RPBE//r2SCAN+rVV10 run on α-cristobalite SiO2(101) with 4.9 F per nm², after adsorbing 2.5 HF per nm², removal of one surface atom as H2O(g), 1.63 nm² cell (remark: not checked against measurements; a rebuilt layer, which a real surface needn't reach; an upper bound) finished: energy required for removal at the least strongly held site found, any ligands being taken from the surface = 3.17 eV
rev-vdW-DF2//r2SCAN+rVV10 run on amorphous Al₂O₃ with 14.4 HCl nm⁻² adsorbed on the clean surface, removal of one surface atom as AlCl3(g), 1.11 nm² cell (remark: not checked against measurements; a rebuilt layer, which a real surface needn't reach; an upper bound; one patch of a glass that a learned potential made) finished: energy required for removal at the least strongly held site found, any ligands being taken from the surface = 1.53 eV